Within EAM (force field), Heusler ZrPd2Al (Fm-3m) (+3% biaxial strain in the (001) plane) is found to have a lowest ω_opt(Γ) (< 0 if imaginary) of 120.6 cm^-1.
Within EAM (force field), CuAg (P-3m1) (remark: without LO-TO splitting) is found to have a highest Γ-point phonon frequency of 228 cm^-1.